formula & symmetry & case & method & remark & density of states within about 0.4 eV of the Fermi level [states/eV per atom] \\
\hline
Mo$_2$GaC MAX phase & - & bromine at the carbon position (BrC), 1 out of 8 & GGA-PBEsol & - & 0.566 \\
Pt$_5$PdCu$_6$ & P2/m & - & r2SCAN+D3(BJ)-ATM & - & 0.959 \\
Mg$_2$Ir$_5$AlB$_2$ & P4/mbm & - & DFT-LDA & - & 0.308 \\
Nb$_{15}$In & Pm$\bar{3}$m & neutral niobium-site vacancy (VNb) (site 4 of 4), 32-site supercell & GGA-PBEsol & - & 1.092 \\
NbWSe$_3$Te & P3m1 & - & HSE & - & 0.397 \\
Ba$_2$Mg$_{17}$ & R$\bar{3}$m & - & r²SCAN & - & 0.492 \\
Sc2Pt4AlGe & Amm2 & - & HISS & - & 0.212 \\
NbPt$_9$Ga$_2$ & P4/mmm & silicon at the gallium position (SiGa), 1 out of 4 & r2SCAN+SOC & - & 0.369 \\
SrCuGe & P$\bar{6}$m2 & - & DFT-LDA & doubtful & 0.574 \\
AgBiF$_5$ & C2/c & - & HSE & - & 0.157 \\
Mg$_2$Ir$_2$Si & C2/m & gold at the iridium position (AuIr), 1 out of 12 & DFT-LDA & - & 0.393 \\
Ti$_2$CrIr & P4/mmm & - & HSE12s & - & 0.566 \\